crystal, space group, functional, remark, top optical phonon [cm-1]
CrB-type BTa, -, hybrid DFT (HSE06), without LO-TO splitting, 604
tetragonal BaK2O7Ta2, "I4/mmm, No. 139", r²SCAN+D3(BJ), without LO-TO splitting, 824